crystal  space group  system  functional  remark  result
calcium platinum zinc silicide (Ca2Pt3ZnSi4)  C222  -  PBEsol  -  density of states within about 0.4 eV of the Fermi energy 0.388 states/eV per atom
scandium arsenide (Sc3As2)  Pnma  Sn_As center (7-fold site), 1 in 16  r2SCAN  -  density of states within about 0.4 eV of the Fermi energy 0.731 states/eV per atom
lanthanum palladium zinc germanide (LaPdZnGe2)  I-4m2  neutral Zn_Pd center, 25-atom cell  rev-vdW-DF2  doubtful: the average over energy may be far from the value at the Fermi level itself, and can even change the other way  density of states within about 0.4 eV of the Fermi energy 0.260 states/eV per atom
Cd2OS  Cm  -  r²SCAN+D3(BJ)  -  enthalpy of formation -0.98 eV/atom
ZrS3  P21/m  La substituting for Zr, 1 in 8  DD-RSH-CAM  doubtful: the k-mesh, or the interpolation on it, may be too coarse  calculated energy gap between occupied and unoccupied states 0.430 eV
intermetallic La3Al2Sn2  Immm  (010) surface, 6.8 Å film  PET-OMAD-S (machine-learned potential)  -  surface energy 0.84 J m⁻²
rubidium potassium sodium antimonide (RbKNaSb)  P-3m1  (10-10) surface, 9.7 Å film  HSE06  -  CBM depth below vacuum 2.10 eV
magnesium carbide (Mg2C3)  Pnnm  (100) surface, 7.9 Å film  r2SCAN  -  ionisation energy 4.64 eV
copper nickel vanadium oxide (CuNi3V4O14)  P1  -  r2SCAN  -  average distance from Ni to its 4 nearest neighbors 1.970 angstrom
silver cadmium gallium selenide (AgCd2GaSe4)  Cm  -  PBEsol  -  enthalpy of formation -0.45 eV/atom
intermetallic CrMn2Ga  Fm-3m  neutral Va_Mn center, 32-atom cell  vdW-DF-cx  doubtful: the cell, or its vacuum, may be too small for this result  net spin magnetic moment per cell 8.796 Bohr magnetons; maximum site-projected spin moment 1.701 Bohr magnetons
Ti6ZnAs2  P-62m  (10-10) surface, 5.9 Å film  r2SCAN  -  E_vac − EF 3.91 eV